First-principles data

hybrid DFT (HSE06) run on C-type yttria, F_O–F_O, charge -1, spin 1/2, about C1 symmetry, nucleus: F with 4 Y at 2.33 to 2.42 Å, 1 F at 2.49 Å and 4 O at 2.58 to 2.65 Å, part of the defect, 4.5 Å from the atom with the most spin (remark: in a test radical the isotropic part was over 25% off the all-electron value) finished: smallest-magnitude principal value of the ¹⁹F hyperfine tensor = -0.30 MHz, ¹⁹F principal hyperfine coupling constant (intermediate in magnitude) = -0.37 MHz, largest-magnitude principal value of the ¹⁹F hyperfine tensor = 0.64 MHz, core contribution to the ¹⁹F Fermi-contact hyperfine coupling = 0.00 MHz
hybrid DFT (HSE06) run on ZrSiO4 (I41/amd), F on O's site next to F on O's site, charge +1, spin 1/2, about C2 symmetry, nucleus: F with 1 Si at 1.66 Å and 2 Zr at 2.32 to 2.51 Å, part of the defect, 2.32 Å from the atom with the most spin, mean of 2 alike (remark: this charge is never the stable one; in a test radical the isotropic part was over 25% off the all-electron value) finished: smallest-magnitude principal value of the ¹⁹F hyperfine tensor = -1.68 MHz, ¹⁹F principal hyperfine coupling constant (intermediate in magnitude) = 2.88 MHz, largest-magnitude principal value of the ¹⁹F hyperfine tensor = 41.9 MHz, core contribution to the ¹⁹F Fermi-contact hyperfine coupling = -6.69 MHz